Computed values

freestanding anatase (I41/amd) TiO2 (101) slab with 6 cation layers, 2×1 cell with bare faces: 1 Si substituted for Ti, 39 Å² cell, dopant layer = outermost cation layer / r2SCAN+rVV10 (remark: not checked against measurements) / mean effective coordination number of Si 4.7 / mean bond length of Si 1.737 Å / mean Bader charge of Si 3.20 e / mean change in the bond vectors far from the dopants 0.00 Å